HSE06 run on near-interface carbon interstitial in SiO2/4H-SiC(11-20), in amorphous SiO2, 2.5 Å from interface 2, coordinated by 2 O and 1 Si in charge state +2 and by 2 O and 1 Si in charge state -2 (remark: one site in one model; includes a wider rearrangement of the stack; the defect moves or rebonds away from this site; this method missed its lab check; includes rebonding) finished: vertical +1 → 0 trap level referenced to the VBM of 4H-SiC = 1.91 eV, structural relaxation energy after vertical charging, q = +1 to q = 0 = 1.01 eV, total mass-weighted displacement, +1/0 = 14.8 amu^½ Å
r²SCAN+rVV10 run on ZrCp(NMe2)3 adsorbed on hydroxylated monoclinic HfO2(001), with 7.6 bridging OH per nm², not dissociated, surface concentration 0.95E14 cm-2 (remark: at best metastable, as a reacted form is lower in r2SCAN+rVV10) finished: shortest bond from adsorbate N to surface Hf = 2.33 Å, shortest bond from adsorbate Zr to surface O = 2.21 Å, shortest donor-H-to-acceptor distance in O-H···N hydrogen bonds from the surface = 1.77 Å, largest change in d(Zr–N) from the free to the adsorbed molecule = 0.334 Å, largest change in d(Zr–C) from the free to the adsorbed molecule = 0.132 Å, largest change in d(C–N) from the free to the adsorbed molecule = 0.030 Å
r²SCAN run on In-Ga-Zn oxide (amorphous, 1:3:6 metal atomic ratio), Ga atom (with a share of the trapped electrons; neighbours O at 1.85, 1.95, 1.95 and 2.12 Å; nearest metal In at 2.74 Å; 1.94 Å from the defect) at an O vacancy with one H 2.4 Å away (charge -1; as H on metal; the missing O was bonded to 2 In, 1 Ga and 1 Zn; the metals nearest to the vacant site are In at 1.7 Å, Ga at 1.9 Å, Zn at 2.3 Å, In at 2.6 Å and Zn at 3.4 Å) (remark: such values missed their lab check; a learned potential made the glass; it may ionize in a larger cell; metals trap two of the electrons, and in HSE06 such forms are almost never as stable as charge +1) finished: NQCC C_Q for Ga-71 = -11.7 MHz, EFG asymmetry parameter η = 0.45
LAK on r²SCAN geometries run on ZnSe (F-43m) with Ga on 1.56% of the Zn sites (3.4×10²⁰ cm⁻³), periodic array of neutral dopants, at the undoped r2SCAN lattice, no spin-orbit coupling (remark: not checked against measurements; its carriers are neither clearly free nor bound) finished: ΔE_VBM (doped minus undoped, host cores aligned) = -0.013 eV, Bloch character retained by the valence band edge = 99 %, fraction of the valence band edge state on gallium = 0.1 %, valence band edge spin splitting (minority minus majority) = 0.004 eV
r²SCAN + T-matrix and Boltzmann transport run on β-gallium oxide, Rh substituting for Ga, octahedral Ga site, neutral charge state, defect concentration 1 × 10²⁰ cm⁻³, directionally averaged (remark: this method missed its lab check; probably a little high, from the phonon mesh) finished: relative decrease in lattice thermal conductivity κ_L at 300 K = 3.5 %, 300 K thermal resistivity rise due to defects = 2.0 m K/kW
B2GP-PLYP-D3(BJ)//ωB97X-D3(BJ) run on gas-phase ion-pair formation e⁻ + W(CO)4(PMe3) → W(CO)4⁻ + PMe3⁺ + e⁻ (remark: not checked against measurements) finished: thermodynamic energy threshold E_thr at 0 K = 8.15 eV
r²SCAN run on amorphous In-Ga oxide (In:Ga = 1:2), O atom (bonded to 2 In and 1 Ga; 2.93 Å from the defect) at an O vacancy with two H 3.5 and 4.1 Å away (charge 0; as two H on metals; the missing O was bonded to 1 In and 2 Ga; the metals nearest to the vacant site are Ga at 2.0 Å, In at 2.0 Å, Ga at 2.3 Å, In at 3.0 Å and In at 3.5 Å) (remark: such values missed their lab check; a learned potential made the glass) finished: ¹⁷O NMR quadrupolar coupling parameter C_Q = 6.37 MHz, EFG asymmetry parameter η = 0.21
r²SCAN run on C_Si at the coincidence interface of tetragonal MoSi2(110) with elemental Ti(0001), one impurity atom per 0.71 nm², near-coincidence match of 4:9 surface cells, in-plane rotation 0.1°, misfit accommodated by straining the titanium 2.8% and 2.5% (remark: not checked against measurements; an idealized interface, with no sites tried inside the Ti; a lower structure may exist; a lower, rearranged form isn't counted; the conductor would break within itself first) finished: free-surface segregation energy from a substitutional site in bulk MoSi2 (negative if bound), solute on the MoSi2 fracture surface = -1.55 eV
rev-vdW-DF2 run on the reaction SiH3OC(CH3)(CHC(CH3)(O))* → acac* + SiH3* on Ir(100), acac: acetylacetonate (remark: this method missed its lab check; a lower, chelated state may have been missed; the path may rise further; it probably has a faster way to split; only an estimate, as no saddle converged; a reactant or product has no intact minimum; further bonds break past the saddle) finished: energy barrier for the surface reaction from the adsorbed initial state = 0.09 eV
collision-limit rate theory on PBE0-D3(BJ)//ωB97X-D3(BJ) run on the gas-phase ligand exchange Sc(Me-amd)Cp2 + AlCl3 → Sc(Me-amd)CpCl + AlCpCl2, Me-amd: N,N'-dimethylacetamidinate (remark: not checked against measurements; no saddle was found, and the real rate may be far lower; the pair may be trapped as a complex) finished: log10 of an upper limit on the rate constant (cm³ molecule⁻¹ s⁻¹) at 100 °C in the high-pressure limit = -10.1, log10 of an upper limit on the rate constant (cm³ molecule⁻¹ s⁻¹) at 200 °C in the high-pressure limit = -9.8, log10 of an upper limit on the rate constant (cm³ molecule⁻¹ s⁻¹) at 300 °C in the high-pressure limit = -9.7, log10 of an upper limit on the rate constant (cm³ molecule⁻¹ s⁻¹) at 400 °C in the high-pressure limit = -9.6
RPBE//rev-vdW-DF2 run on CH3CH2I* → CH2CH2I* + H* on Ru(0001) precovered with 2.9 PF3/nm², supercell area of 1.02 nm² (remark: any barrier to entering the layer is left out) finished: transition-state energy referenced to the vapor-phase reactant = 0.96 eV
r²SCAN+rVV10 run on NO on Cl-terminated Si0.5Ge0.5(100)-(2×1), with one Cl per dimer atom, not dissociated, surface concentration 0.82E14 cm-2 (remark: the gap nearly closes, so it's sensitive to the cell and method; one random arrangement of the alloy; at best metastable, as a reacted form is lower in r2SCAN+rVV10) finished: shortest nonbonded distance from N of the adsorbed species to Cl of the substrate surface = 3.10 Å, largest change in d(N–O) from the free to the adsorbed molecule = -0.002 Å